Simulation summary

With r2SCAN meta-GGA, we obtain for ZrTiPd2Cu2In2 [P-4m2] an electrons per atom (filled shells, Cu 3d) of 9.7, a band centre from the Fermi level (filled shells, Cu 3d) of -3.20 eV, an electrons per atom (filled shells, In 5s) of 1.2, a band centre from the Fermi level (filled shells, In 5s) of -6.51 eV, an electrons per atom (filled shells, In 5p) of 2.7 and a band centre from the Fermi level (filled shells, In 5p) of -3.04 eV. Calculations on C22H22N2O6 [P-1] with r2SCAN+rVV10 yield an electrons per atom (filled shells, N 2p) of 3.6 and a band centre from the valence band top (filled shells, N 2p) of -5.19 eV. With r2SCAN meta-GGA, we obtain for YBO₃ [Ama2, no. 40] an electrons per atom (filled shells, Y 4d) of 1.1, a band centre from the valence band top (filled shells, Y 4d) of -3.22 eV, an electrons per atom (filled shells, B 2p) of 1.0, a band centre from the valence band top (filled shells, B 2p) of -4.42 eV, an electrons per atom (filled shells, O 2p) of 4.9 and a band centre from the valence band top (filled shells, O 2p) of -2.72 eV. With r2SCAN meta-GGA, we obtain for InRhMg₂Ba [P4/mmm, no. 123] an electrons per atom (filled shells, In 5p) of 2.9 and a band centre from the Fermi level (filled shells, In 5p) of -1.88 eV. Calculations on La2Ag2O2SeS [P4mm] with r2SCAN meta-GGA yield an electrons per atom (filled shells, Ag 4d) of 9.8, a band centre from the valence band top (filled shells, Ag 4d) of -3.69 eV, an electrons per atom (filled shells, La 5d) of 1.2, a band centre from the valence band top (filled shells, La 5d) of -3.22 eV, an electrons per atom (filled shells, La 4f) of 0.2 and a band centre from the valence band top (filled shells, La 4f) of -2.35 eV. Calculations on BiMg₂CaAs [P3m1, no. 156] with r2SCAN+rVV10 yield an electrons per atom (filled shells, Bi 6s) of 1.8, a band centre from the valence band top (filled shells, Bi 6s) of -10.61 eV, an electrons per atom (filled shells, Bi 6p) of 5.0, a band centre from the valence band top (filled shells, Bi 6p) of -1.99 eV, an electrons per atom (filled shells, As 4s) of 1.8 and a band centre from the valence band top (filled shells, As 4s) of -10.65 eV. With r2SCAN meta-GGA, we obtain for GaIn₄Mg₄ [I4/mmm, no. 139] an electrons per atom (filled shells, Ga 4p) of 2.2 and a band centre from the Fermi level (filled shells, Ga 4p) of -3.30 eV. With r2SCAN+rVV10, we obtain for Bi₅SnCa₂ [Cmmm, no. 65] an electrons per atom (filled shells, Sn 5s) of 1.8, a band centre from the Fermi level (filled shells, Sn 5s) of -6.74 eV, an electrons per atom (filled shells, Sn 5p) of 2.7, a band centre from the Fermi level (filled shells, Sn 5p) of -2.60 eV, an electrons per atom (filled shells, Bi 6s) of 1.9 and a band centre from the Fermi level (filled shells, Bi 6s) of -10.91 eV. With r2SCAN+U, we obtain for FeCd₂SbO₆ [R3, no. 146] an electrons per atom (filled shells, Sb 5p) of 1.0, a band centre from the valence band top (filled shells, Sb 5p) of -4.55 eV, an electrons per atom (filled shells, O 2p) of 5.2 and a band centre from the valence band top (filled shells, O 2p) of -2.55 eV. Calculations on SnCdGeO₅ [C2/c, no. 15] with r2SCAN meta-GGA yield an electrons per atom (filled shells, Ge 4s) of 0.5, a band centre from the valence band top (filled shells, Ge 4s) of -6.98 eV, an electrons per atom (filled shells, Ge 4p) of 1.0, a band centre from the valence band top (filled shells, Ge 4p) of -3.84 eV, an electrons per atom (filled shells, O 2p) of 5.1 and a band centre from the valence band top (filled shells, O 2p) of -2.19 eV. With r2SCAN meta-GGA, we obtain for ZnCu₂La₆ [Immm, no. 71] an electrons per atom (filled shells, Zn 3d) of 9.9 and a band centre from the Fermi level (filled shells, Zn 3d) of -7.05 eV. Calculations on Cu5Au5Al2 [C2/m] with r2SCAN meta-GGA yield an electrons per atom (filled shells, Cu 3d) of 9.8, a band centre from the Fermi level (filled shells, Cu 3d) of -2.95 eV, an electrons per atom (filled shells, Au 5d) of 9.7, a band centre from the Fermi level (filled shells, Au 5d) of -5.26 eV, an electrons per atom (filled shells, Al 3p) of 2.6 and a band centre from the Fermi level (filled shells, Al 3p) of -4.48 eV. Calculations on CaEuPb2 [P4/mmm] with r2SCAN meta-GGA yield an electrons per atom (filled shells, Pb 6p) of 3.0 and a band centre from the Fermi level (filled shells, Pb 6p) of -1.91 eV. Calculations on Cu₂ScLa [P4/mmm, no. 123] with r2SCAN meta-GGA yield an electrons per atom (filled shells, Cu 3d) of 9.7 and a band centre from the Fermi level (filled shells, Cu 3d) of -3.21 eV. With r2SCAN meta-GGA, we obtain for Y2TiMoO8 [I-4] an electrons per atom (filled shells, Y 4d) of 1.1, a band centre from the valence band top (filled shells, Y 4d) of -2.92 eV, an electrons per atom (filled shells, Ti 3d) of 2.0, a band centre from the valence band top (filled shells, Ti 3d) of -2.20 eV, an electrons per atom (filled shells, Mo 4d) of 3.3 and a band centre from the valence band top (filled shells, Mo 4d) of -4.98 eV. With r2SCAN meta-GGA, we obtain for RhCoCaB₂ [I4̄m2, no. 119] an electrons per atom (filled shells, Co 3d) of 7.9, a band centre from the Fermi level (filled shells, Co 3d) of -2.04 eV, an electrons per atom (filled shells, Rh 4d) of 8.2, a band centre from the Fermi level (filled shells, Rh 4d) of -4.13 eV, an electrons per atom (filled shells, B 2p) of 2.6 and a band centre from the Fermi level (filled shells, B 2p) of -3.64 eV. Calculations on Al₇Ag₄ [C2/m, no. 12] with r2SCAN meta-GGA yield an electrons per atom (filled shells, Ag 4d) of 9.8, a band centre from the Fermi level (filled shells, Ag 4d) of -5.71 eV, an electrons per atom (filled shells, Al 3p) of 2.2 and a band centre from the Fermi level (filled shells, Al 3p) of -4.34 eV. With r2SCAN meta-GGA, we obtain for CoFe₃W₂ [P6₃/mmc, no. 194] an electrons per atom (filled shells, W 5d) of 5.1, a band centre from the Fermi level (filled shells, W 5d) of -2.67 eV, an electrons per atom (filled shells, Fe 3d) of 6.7, a band centre from the Fermi level (filled shells, Fe 3d) of -2.90 eV, an electrons per atom (filled shells, Co 3d) of 7.7 and a band centre from the Fermi level (filled shells, Co 3d) of -2.90 eV. Calculations on Pa₃ScNa₄Te₈ [R3̄m, no. 166] with r2SCAN+rVV10 yield an electrons per atom (filled shells, Sc 3d) of 1.7, a band centre from the valence band top (filled shells, Sc 3d) of -2.97 eV, an electrons per atom (filled shells, Pa 6d) of 2.7, an electrons per atom (filled shells, Pa 5f) of 1.9, a band centre from the valence band top (filled shells, Pa 5f) of -0.76 eV and an electrons per atom (filled shells, Te 5s) of 1.7. With r2SCAN meta-GGA, we obtain for In₂Au₃MgY₃ [Amm2, no. 38] an electrons per atom (filled shells, Y 4d) of 2.1, a band centre from the Fermi level (filled shells, Y 4d) of -2.28 eV, an electrons per atom (filled shells, Au 5d) of 9.6, a band centre from the Fermi level (filled shells, Au 5d) of -5.13 eV, an electrons per atom (filled shells, In 5s) of 1.2 and a band centre from the Fermi level (filled shells, In 5s) of -5.87 eV. With r2SCAN meta-GGA, we obtain for CuLa₂Ge [P2₁/m, no. 11] an electrons per atom (filled shells, Ge 4s) of 1.4, a band centre from the Fermi level (filled shells, Ge 4s) of -8.28 eV, an electrons per atom (filled shells, Ge 4p) of 3.1 and a band centre from the Fermi level (filled shells, Ge 4p) of -1.97 eV. With r2SCAN meta-GGA, we obtain for Ni₄Zr [Imma, no. 74] an electrons per atom (filled shells, Zr 4d) of 3.2, a band centre from the Fermi level (filled shells, Zr 4d) of -2.98 eV, an electrons per atom (filled shells, Ni 3d) of 8.9 and a band centre from the Fermi level (filled shells, Ni 3d) of -1.98 eV. Calculations on C₂HO₂Br₃ [C2/c, no. 15] with r2SCAN+rVV10 yield an electrons per atom (filled shells, C 2p) of 2.0, a band centre from the valence band top (filled shells, C 2p) of -5.54 eV, an electrons per atom (filled shells, H 1s) of 0.4, a band centre from the valence band top (filled shells, H 1s) of -8.05 eV, an electrons per atom (filled shells, O 2p) of 4.5 and a band centre from the valence band top (filled shells, O 2p) of -4.06 eV. Calculations on SnNi₆As [P4/mmm, no. 123] with r2SCAN meta-GGA yield an electrons per atom (filled shells, As 4s) of 1.7, a band centre from the Fermi level (filled shells, As 4s) of -12.83 eV, an electrons per atom (filled shells, As 4p) of 3.7 and a band centre from the Fermi level (filled shells, As 4p) of -5.90 eV.